{"compound": "silver titanate", "space_group": "P-1", "method": "r2SCAN+U", "Debye mean of the sound speeds [km/s]": 1.73, "highest sound speed in any direction [km/s]": 6.31, "lowest sound speed in any direction [km/s]": 0.66, "acoustic impedance of a polycrystal [MRayl]": 27.8, "least lattice thermal conductivity at 300 K by Cahill's model [W/(m K)]": 0.68}